Calculated properties

reaction Ru(Me-amd)2(CO)2(g) + 2 AlH3(N(CH3)3)(g) → Ru(s) + 2 AlH2(Me-amd)(g) + 2 N(CH3)3(g) + 2 CO(g) + H2(g), Me-amd: N,N'-dimethylacetamidinate by rev-vdW-DF2 (remark: this method missed its lab check, putting depositions too far uphill) → ΔE_el for the reaction 0.61 eV, free energy change of the reaction at 200 °C, 1 bar of each gas -2.47 eV, free energy change of the reaction at 300 °C, 1 bar of each gas -3.04 eV, free energy change of the reaction at 400 °C, 1 bar of each gas -3.62 eV
reaction Rh(EtCp)(cod)(g) + 81/2 H2O2(g) → Rh(s) + 15 CO2(g) + 51 H2O(g), cod: 1,5-cyclooctadiene by optB88-vdW//rev-vdW-DF2 (remark: this method missed its lab check, putting depositions too far uphill) → ΔE_el for the reaction -124.42 eV, free energy change of the reaction at 200 °C, 1 bar of each gas -141.39 eV, free energy change of the reaction at 300 °C, 1 bar of each gas -144.74 eV, free energy change of the reaction at 400 °C, 1 bar of each gas -148.00 eV
reaction 2 MoOCl3(g) + 2 SiH4(g) → Mo(s) + MoO2Cl2(g) + 2 SiCl2(g) + 4 H2(g) by optB88-vdW//rev-vdW-DF2 (remark: this method missed its lab check, putting depositions too far uphill) → ΔE_el for the reaction 0.17 eV, free energy change of the reaction at 200 °C, 1 bar of each gas -1.55 eV, free energy change of the reaction at 300 °C, 1 bar of each gas -1.86 eV, free energy change of the reaction at 400 °C, 1 bar of each gas -2.19 eV
heterogeneous reaction Ir(CH2CHCH2)3(gas) + 9 O2(gas) → Ir(solid) + 9 CO2(gas) + 15/2 H2(gas) by r2SCAN+rVV10//rev-vdW-DF2 (remark: this method missed its lab check, putting depositions too far uphill) → ΔE_el for the reaction -35.62 eV, free energy change of the reaction at 200 °C, 1 bar of each gas -40.14 eV, free energy change of the reaction at 300 °C, 1 bar of each gas -40.86 eV, free energy change of the reaction at 400 °C, 1 bar of each gas -41.60 eV